Computed values

the gas-phase reaction VO(NEt2)3 → VO(NEt2)2 + NEt2 by ωB97M-V//PBE0-D3(BJ) (remark: not checked against measurements) => bond strength as the dissociation enthalpy at T = 298 K 267.4 kJ/mol, Gibbs free energy of reaction at 298 K and 1 bar 202 kJ/mol, Gibbs free energy of reaction at 500 K and 1 bar 157 kJ/mol, Gibbs free energy of reaction at 700 K and 1 bar 113 kJ/mol
clean tungsten (110) versus OH-terminated amorphous SiO2 (4.1 OH/nm²), initial uptake of (cyclopentadienyl)tris(dimethylamido)hafnium after the inhibitor benzaldehyde (100 Pa; a full layer wherever it stays), precursor supplied at 10 Pa by transition-state theory on rev-vdW-DF2//r2SCAN+rVV10 (no better than guessing on published processes) (remark: this method missed its lab check on sticking probabilities; first steps on ideal surfaces, not a film's selectivity; one patch of a glass that a learned potential made; the slab has a lower form; this approach missed its lab check on selectivity; uptake on W(110) is rough) => log10 of the uptake rate ratio of W(110) to SiO2 at 150 °C -12.1, log10 of the uptake rate ratio of W(110) to SiO2 at 250 °C -11.9, log10 of the uptake rate ratio of W(110) to SiO2 at 350 °C -11.7
ZrSn2 (Fddd, #70), relaxed using the r2SCAN functional, a the shortest axis and c the longest by HSE => ballistic conductance per unit area across the (111) plane 0.420 ×10¹⁵ S/m²
amorphous Al2O3 with 7.2 OH per nm², reaction O-H* + MoO2Cl2 → O-MoO2Cl* + HCl at a full inhibitor layer of 2,2,6,6-tetramethyl-3,5-heptanedione (enol) (bound by Hthd + OH* → C11H19O2* + H2O; 1.8 per nm²), less one molecule per cell,, 1.11 nm² cell by r2SCAN+rVV10 (remark: one patch of a glass that a learned potential made; the slab has a lower form) => interatomic distance between the reacting hydrogen and chlorine atoms at the transition state 1.56 Å, interatomic distance between the reacting molybdenum and oxygen atoms at the transition state 1.90 Å, interatomic distance between the reacting oxygen and hydrogen atoms at the transition state 1.20 Å, interatomic distance between the reacting molybdenum and chlorine atoms at the transition state 3.10 Å